Compound  Space group  Case  Method  Remark  Net spin moment of the cell [μB]  Largest spin moment on one atom [μB]
KCuS  P63/mmc  neutral K vacancy, 24-atom cell  r2SCAN+D4  doubtful  0.500  0.038
InAl2P3  R3  Ge atom occupying an Al lattice site (site 1 of 2), 1 in every 16 substituted  PBEsol  doubtful  0.243  0.029